Computed values

r2SCAN+rVV10 with PBEsol's Born charges and ε∞ gives perovskite BaZrO3 with 2 Nd substituting for Ba and 1 Ba vacancy per 8 formula units (lowest arrangement found, stress-free, space group Pmm2, pseudocubic axes a ≤ b ≤ c, single domain at 0 K and fixed strain) (remark: not checked against measurements; the cell is polar, so this may be a frozen ferroelectric's response) a differential permittivity along c averaged over fields from −1 to +1 MV/cm of 41.5, an induced dipole moment per unit volume along c in a 1 MV/cm field of 3.59 μC/cm2 and a Wst (1 MV/cm, E ∥ c) of 1.81 J/cm³.